Q: What does dielectric-dependent range-separated hybrid r2SCAN give for an adatom of Sb on free-standing monolayer InSe (remark: the defect holds the carrier little better than the perfect sheet does; such values missed their lab check)?
A: The transition level above valence band (+2/+1) is 0.16 eV, the transition level below conduction band (+2/+1) is 3.02 eV and the transition level relative to the vacuum level (+2/+1) is -6.79 eV.

Task: estimate the scalar-relativistic MP2 result for a pair of neutral C and Kr atoms in vacuum (lowest electronic state found, head-on collision, vs. center-of-mass energy) (remark: not checked against measurements).
Answer: distance of closest approach (at 1 eV) 1.873 Å, distance of closest approach (at 3 eV) 1.598 Å, distance of closest approach (at 10 eV) 1.320 Å, distance of closest approach (at 30 eV) 1.084 Å, distance of closest approach (at 100 eV) 0.829 Å and distance of closest approach (at 300 eV) 0.592 Å

Task: estimate the ωB97X-D3(BJ) result for gaseous AlMe3(PMe3) (name: trimethyl(trimethylphosphine)aluminium).
Answer: Al-C distance (center to ligand) 1.983 Å, Al-P distance 2.455 Å, C-Al-C angle 117 degrees and C-Al-P angle 100 degrees

Q: What does ωB97M-V/SMD//B3LYP-D4 with 12 explicit outer waters give for the aqueous equilibrium [Cu(H2O)6]²⁺ + NH3 ⇌ [Cu(NH3)(H2O)4]²⁺ + 2 H2O (remark: this method missed its lab check; the method's mean absolute error on like measurements is 1.8 log units)?
A: The log10 of the binding constant at 25 °C is 7.1 and the standard Gibbs energy of reaction at 25 °C is -40.5 kJ/mol.

Q: What does ωB97M-V//ωB97X-D3(BJ) give for the gas-phase dissociative electron attachment e⁻ + BiMe2 → BiMe⁻ + CH3 (remark: not checked against measurements)?
A: The thermochemical threshold energy at 0 K is 0.74 eV.

Task: estimate the B2GP-PLYP-D3(BJ)//ωB97X-D3(BJ) result for the gas-phase dissociative ionization e⁻ + acnac → CH3C(O)CHC(CH3)N + CH3⁺ + 2 e⁻ (parent molecule: the neutral radical of the 4-methylamino-3-penten-2-onato ligand) (remark: not checked against measurements; spin-contaminated).
Answer: thermochemical threshold energy at 0 K 12.75 eV

Q: What does LDA on PBEsol geometries give for randomly located zirconium vacancy defects (V_Zr) in ZrAl3 (Pm-3m) (5.8 defects per 100 lattice sites, i.e. 23% of the Zr sublattice)?
A: The density of states at the Fermi level is 0.33 states/(eV atom).

Task: estimate the harmonic transition-state theory on RPBE//rev-vdW-DF2 result for SiBr3N(CH3)2* dissociation into SiBr2N(CH3)2* and Br* on the Si-terminated C49-TiSi2(021) surface (a < c < b) (remark: the reactant is unbound in this method, so this means little).
Answer: log10 of the forward rate constant in s⁻¹ (200 °C) 5.1, log10 of the forward rate constant in s⁻¹ (300 °C) 6.4 and log10 of the forward rate constant in s⁻¹ (400 °C) 7.2

Q: What does r2SCAN+rVV10 give for a 3-layer stack of BN in Ab Bc Ab stacking (planes listed from the bottom, A/B/C for anions, vertical displacement field given as D/ε0, positive values point upward, coordinates frozen, lower vacuum potential subtracted from upper, not counting the external field's own drop) (remark: not checked against measurements)?
A: The electrostatic potential step at -2 V/nm is -1234.8 mV, the electrostatic potential step at -1 V/nm is -617.4 mV, the electrostatic potential step at -0.4 V/nm is -247.0 mV, the electrostatic potential step at 0 V/nm is 0.0 mV, the electrostatic potential step at 0.4 V/nm is 247.0 mV and the electrostatic potential step at 1 V/nm is 617.5 mV.

Q: What does PBEsol on rescaled r2SCAN geometries give for TaSi2 (P6222) (remark: not checked against measurements)?
A: The bulk ballistic conductance per area at 300 K (along [2-1-10]) is 0.374 ×10¹⁵ S/m².

Q: What does scalar-relativistic PBE0 give for a pair of neutral He and Mn atoms in vacuum (lowest state found, E(AB) − E(A) − E(B)) (remark: not checked against measurements)?
A: The interaction energy (0.6 Å apart) is 73.13 eV, the interaction energy (0.7 Å apart) is 45.64 eV, the interaction energy (0.8 Å apart) is 29.10 eV, the interaction energy (0.9 Å apart) is 18.72 eV, the interaction energy (1 Å apart) is 12.27 eV and the interaction energy (1.1 Å apart) is 8.325 eV.

Task: estimate the harmonic transition-state theory on r2SCAN+rVV10//rev-vdW-DF2 result for CHNH(a) → CH(a) + NH(a), CoSi2(110), Co/Si termination (remark: the same calculation in rev-vdW-DF2 missed its lab check on barriers).
Answer: log10 of the forward rate constant in s⁻¹ (200 °C) 3.6, log10 of the forward rate constant in s⁻¹ (300 °C) 5.2, log10 of the forward rate constant in s⁻¹ (400 °C) 6.4 and log10 of the backward rate constant in s⁻¹ (300 °C, per site at unit coverages) -2.6

Q: What does optB88-vdW//rev-vdW-DF2 give for HCHO_ad → HCO_ad + H_ad on RhSi(011) (MnP-type, Si-terminated, axes b < a < c) (remark: not checked against measurements)?
A: The reaction energy (each species adsorbed separately) is 0.40 eV.

Task: estimate the HSE06 (relaxed in HSE06) result for fluorine incorporated in place of oxygen in the amorphous Ga2O3 network (relative to half a molecule each of F2 and O2, electron chemical potential at the CBM, O site originally bonded to Ga at 1.86, 1.86 and 1.91 Å) (remark: a learned potential made the glass; not checked against measurements; one site in one model; includes a lasting rearrangement of the glass).
Answer: formation energy (charge -1) 0.09 eV

Task: estimate the optB88-vdW//r2SCAN+rVV10 result for the reaction Mo(CO)6 → Mo(CO)5* + CO on (111)-oriented TiN terminated by a full monolayer of fluorine instead of the next plane of nitrogen (simulation cell cross-section 0.93 nm²) (remark: not checked against measurements).
Answer: reaction energy (from the separated reactants to the adsorbed products) 0.59 eV, reaction energy (from the separated reactants to the separated products) 0.82 eV and desorption energy of the gaseous product 0.23 eV

Q: What does DFT (PBEsol) give for tetragonal P42/nmc ZrO2 with Sr substituting 3.12% of the cation sites and charge-compensating vacancies on 1.56% of the O sites (0% biaxial strain relative to the polar phase's (001) plane, lowest-energy orientation for this phase, one Zr31SrO63 SQS cell) (remark: not checked against measurements; the tetragonal cell has distorted in this method)?
A: The shortest edge of the pseudocubic cell is 5.056 Å, the middle edge of the pseudocubic cell is 5.105 Å and the longest edge of the pseudocubic cell is 5.267 Å.

Q: What does HSE06 hybrid DFT give for N at an interstitial site in monoclinic HfO2 (P21/c) (overall spin moment 1 μB when the defect charge is 0, 0 μB when it is -1) (remark: such values missed their lab check)?
A: The emission width at 0 K (electron capture at charge 0) is 0.54 eV.

Task: estimate the PBE0-D3(BJ) result for the gas-phase reaction NH3 → NH2 + H.
Answer: N-H distance to the leaving ligand in the reactant 1.012 Å, total Wiberg-Mayer bond order to the leaving ligand 0.90, relaxed force constant of the bond that breaks 698 N/m, Bader charge on the leaving ligand in the reactant 0.35 e and electronic dissociation energy to unrelaxed fragments 470 kJ/mol

Q: What does r2SCAN meta-GGA give for an unsupported nanowire of diameter 0.93 nm with its axis along [111], made of ScAl3 (Pm-3m) (28 atoms per unit cell, composition Al21Sc7) (remark: magnetic here, unlike the bulk, perhaps spuriously; another spin state competes)?
A: The largest atomic magnetic moment is 0.05 μB, the lowest atomic magnetic moment (negative if opposed to the largest) is -0.01 μB and the net sum of the atomic magnetic moments (per 28-atom cell) is 0.19 μB.

Q: What does r2SCAN on HSE06 geometries give for Mn on Ga's site in wurtzite GaN (P63mc) (charge +2, spin 1, about C3v symmetry, nucleus: Ga with 4 N at 1.94 to 1.96 Å, 5.53 Å from the atom with the most spin, mean of 6 alike) (remark: the isotropic part lacks core polarization; in a test radical the isotropic part was over 25% off the all-electron value)?
A: The isotropic ⁶⁹Ga hyperfine coupling a is 0.91 MHz and the axial ⁶⁹Ga hyperfine coupling b (A∥ = a + 2b) is 0.16 MHz.

Q: What does HSE06 hybrid DFT give for a Hf atom (bonded to 5 O at 1.89 to 2.20 Å; 1.3 Å into the monoclinic HfO2 from the interface) in a stack of layer of (001)-oriented m-HfO2 with an amorphous SiO2 underlayer (remark: one small model of the interface)?
A: The intrinsic-atomic-orbital (IAO) charge of Hf (ground state) is 1.58 e.

Task: estimate the ωB97M-V//ωB97X-D3(BJ) result for gaseous TeF6 (name: tellurium hexafluoride) (remark: not checked against measurements; probably too low, as the hole spreads too widely).
Answer: vertical ionization energy 15.71 eV

Task: estimate the r2SCAN ΔSCF on r2SCAN+rVV10 geometries result for a C atom (in CH3; bonded to 3 H, and to Si of the surface) of reacted AlMe3 (split into C2H6AlF (with F from the slab, on F) and CH3 (on Si)) on Si(100)-(2×1), with one F on each dimer atom (coverage 0.85 per nm²) (remark: not checked against measurements; other products may be lower).
Answer: core-level C 1s binding-energy shift (relative to C bonded to 3 H and Al in gaseous AlMe3) 0.48 eV, initial-state part of the C 1s shift (relative to C bonded to 3 H and Al in gaseous AlMe3) 2.39 eV and final-state (screening) part of the C 1s shift (relative to C bonded to 3 H and Al in gaseous AlMe3) -1.91 eV

Q: What does r2SCAN-D4//ωB97X-D3(BJ) give for the gas-phase dissociative electron attachment e⁻ + InMe2(SiCl3) → InMe2⁻ + SiCl3 (remark: not checked against measurements)?
A: The thermochemical threshold energy at 0 K is 1.39 eV.

Q: What does PW6B95-D3(BJ)//ωB97X-D3(BJ) give for the gas-phase ligand exchange via proton transfer NbCl5 + HN(CH3)2 → Nb(N(CH3)2)Cl4 + HCl (remark: the same calculation in ωB97M-V missed its lab check on transition metals' reaction enthalpies)?
A: The reaction enthalpy at 298 K is -3.0 kJ/mol.

Q: What does r2SCAN+rVV10 give for tetragonal (P42/nmc) Hf0.5Zr0.5O2 with Ge on 6.25% of the cation sites (clamped to the polar phase's (111) plane at +1% biaxial strain, in its own lowest orientation, one quasi-random Hf15Zr15Ge2O64 cell) (remark: this method missed its lab check; the tetragonal cell is distorted, and is tetragonal only on average)?
A: The energy relative to the polar Pca21 film is 1.9 meV per formula unit.

Q: What does rev-vdW-DF2 give for the reaction TiH(N(CH3)2)2Cl* → Ti(N(CH3)2)2Cl* + H* on Al-terminated Al3Ti(110) (remark: this method puts whole depositions too far uphill)?
A: The reaction energy (each species adsorbed separately) is 0.28 eV.

Q: What does r2SCAN meta-GGA give for a Zn atom (bonded to 4 O; 2.37 Å from the defect) at interstitial H (charge +1; as a hydroxyl; nearest metals Zn at 2.4 Å, In at 2.5 Å, In at 2.8 Å, In at 3.0 Å and In at 3.1 Å) in amorphous In-Ga-Zn-O (In:Ga:Zn = 5:1:3) (remark: such values missed their lab check; a learned potential made the glass)?
A: The quadrupole coupling C_Q of ⁶⁷Zn is 3.9 MHz and the field-gradient asymmetry η is 0.88.

Task: estimate the r2SCAN-D4//ωB97X-D3(BJ) result for gaseous NbF2 (name: niobium difluoride) (remark: not checked against measurements).
Answer: vertical ionization energy 8.46 eV, adiabatic ionization energy 8.28 eV, vertical electron affinity 0.69 eV, adiabatic electron affinity 0.71 eV and anion vertical detachment energy 0.75 eV

Q: What does r2SCAN-D4//ωB97X-D3(BJ) give for the gas-phase dissociative electron attachment e⁻ + RhCp(CO) → RhCp⁻ + CO (remark: not checked against measurements; a ground state's spin is unsure)?
A: The thermochemical threshold energy at 0 K is 1.54 eV.

Q: What does r2SCAN+rVV10 give for Hf(NO3)4 adsorbed on a full inhibitor layer of butanethiol (bound by BuSH → C4H9S* + ½ H2; 6.1 per nm²) on clean Cu(111) (simulation cell cross-section 1.48 nm²) (remark: not checked against measurements)?
A: The molecular adsorption energy (negative if bound) is -0.66 eV.

Q: What does r2SCAN+rVV10 give for Ce-substituted Pca2₁ HfO2, 12.5% of cation sites ((001) film, εxx = εyy = +2%, single SQS cell (Hf28Ce4O64)) (remark: not checked against measurements)?
A: The mean static permittivity (at fixed strain) is 26.1, the static permittivity normal to the film (at fixed strain) is 27.0, the mean optical permittivity is 5.03, the static permittivity along the long axis a (at fixed strain) is 22.2, the static permittivity along b (at fixed strain) is 29.0 and the static permittivity along the polar axis c (at fixed strain) is 27.0.